hexagonal Cu1 Pb1 Sc1 (space group P63mc)
functional: LDA (VWN)
DOS near E_F (about ±0.2 eV): 0.217 states/eV per atom

hexagonal Ni1 V5 (space group P63/mmc), +3.6% [1-100]/[0001] shear strain
functional: MEAM (force field)
energy relative to the unstrained structure: 0.732 meV/atom
shearing stress: 0.495 GPa

Ga5Al3Se5S3 (space group P3m1)
functional: PET-OMat-S+D3(BJ) (machine-learned potential)
V/N: 23.3 Å³/atom

tetragonal Pt5 V1 (space group P4/mmm)
functional: optB86b-vdW
DOS near E_F (about ±0.2 eV): 1.167 states/eV per atom

orthorhombic Nb1 O7 Y3 (space group Pnma)
functional: MACE-MPA-0 (machine-learned potential)
arithmetic mean of the Voigt and Reuss shear moduli: 66.15 GPa
Hill-averaged Young's modulus: 168.9 GPa
Poisson's ratio (Voigt–Reuss–Hill average): 0.277
longitudinal sound velocity v_l (polycrystalline): 6.424 km/s
transverse elastic wave velocity in the polycrystal: 3.570 km/s
elastic Debye temperature θ_D: 494.5 K
lab value: Nb1 O7 Y3 (Fm-3m): Young's modulus = 236 GPa

Ti2N2Te (space group P-3m1)
functional: HSE
V/N: 14.0 Å³/atom

Ti3VO8 (space group Immm), on the lattice of HfTi3O8
functional: HSE
magnetization M: 0.08 μB per atom

Ba2Cd4InSi3 (space group P-4m2)
functional: HSE
softest optical mode frequency at q = 0 (negative if unstable): 14.88 cm⁻¹